Calculations on IrAl$_{3}$ in P6$_{3}$/mmc (Na$_{3}$As structure, sheared on the (01-10) plane in the [2-1-10] direction, all other stresses zero) with r2SCAN yield a distance between the Ir-Al neighbours that the load stretches most (at 0% shear strain) of 2.793 Å, a distance between the Ir-Al neighbours that the load stretches most (at 1.4% shear strain) of 2.819 Å, a distance between the Ir-Al neighbours that the load stretches most (at 3.5% shear strain) of 2.859 Å, a distance between the Ir-Al neighbours that the load stretches most (at 7% shear strain) of 2.937 Å, a distance between the Ir-Al neighbours that the load stretches most (at 10.5% shear strain) of 3.047 Å and a distance between the Ir-Al neighbours that the load stretches most (at 14% shear strain) of 3.149 Å.

With r²SCAN with HSE06 band edges + a hydrogenic model with r²SCAN's band mass, we obtain for the Ag$_\text{i}$ defect in ordered inverse spinel zinc orthostannate in P4$_{1}$22 (remark: a lower state may be missing; less sure for a partly filled d or f shell; the host's gap may be too narrow) a transition level above valence band (+1/0) of 3.24 eV and a transition level below conduction band (+1/0) of 0.03 eV.

With HSE06 on r²SCAN geometries, we obtain for Pb_Si at the perfect screw dislocation in silicon (Si) in Fd-3m (Burgers vector 1/2⟨110⟩, line along ⟨110⟩, core structure: glide set, reconstructed with a double period, one defect per 15.4 Å of line) (remark: the same calculation in r2SCAN missed its lab check) a binding energy to the dislocation (positive if they attract, Fermi level 0.22 eV above the valence band) of 0.40 eV and a binding energy to the dislocation (positive if they attract, Fermi level 0.95 eV above the valence band) of 0.40 eV.

With optB86b-vdW on r²SCAN geometries, we obtain for vacancy-mediated K diffusion in diniobium nitride (Nb$_{2}$N) in P-31m (substitutional on the Nb site, paired with V_Nb) (remark: not checked against measurements; activation energies built on it missed their lab check) a migration barrier (within the (001) plane) of 4.49 eV, a upper bound on the migration barrier (in all three dimensions) of 4.68 eV and a top of the highest hop in which the guest moves (above the lowest guest-vacancy pair) of 3.90 eV.

With ωB97X-D3(BJ), we obtain for the gas-phase TS for protolytic formation of GaCl$_{2}$F from GaClF$_{2}$ and HCl with release of HF (on the singlet potential energy surface) a H-F distance (forming bond) of 1.35 Å and a H-F Mayer bond order (forming bond) of 0.25.

With HSE06 ΔSCF on r²SCAN+rVV10 geometries, we obtain for a C atom (in C8H19N2Ta; bonded to 3 H and C; one of 5 alike) of the adsorbed product of the step O-H* + O-Ta(NtBu)(NEt2)2* → (O)2Ta(NtBu)(NEt2)* + HNEt2 (earlier: Ta(NtBu)(NEt2)3 binds at O-H and loses NEt2 as HNEt2) on amorphous Ta$_{2}$O$_{5}$ with 4.7 OH groups/nm² (adsorbed at an areal density of 0.79/nm²) (remark: not checked against measurements; one small patch, and a learned potential made the glass; the surface is metastable, as it has a lower form; the product may have lower forms) a core-level C 1s binding-energy shift (relative to C bonded to 3 H and C in gaseous Ta(NtBu)(NEt2)3, C-C 1.53 Å) of -0.59 eV.

With optB86b-vdW on r²SCAN geometries, we obtain for Mg migration by the vacancy mechanism in RuTi in Pm-3m (on Ru's site, paired with a vacancy of Ru) (remark: not checked against measurements) a solute-vacancy binding energy (positive if they attract) of 0.06 eV.

With HSE06, we obtain for oxygen vacancy near the a-La$_{2}$O$_{3}$/a-SiO$_{2}$ interface (at a depth of 0.5 Å in amorphous La$_{2}$O$_{3}$ from interface 1, with 2 La and 1 Si nearest neighbors) (remark: one site in one model; not converged with the cell's size; this method missed its lab check; includes rebonding) a vertical level above valence band of amorphous La2O3 (charge +1 to 0) of 4.67 eV, a relaxation energy after the vertical transition (charge +1 to 0) of 2.53 eV, a vertical level above valence band of amorphous La2O3 (charge 0 to +1) of 0.35 eV, a relaxation energy after the vertical transition (charge 0 to +1) of 1.80 eV and a mass-weighted displacement ΔQ between the charge states (+1/0) of 16.7 amu^½ Å.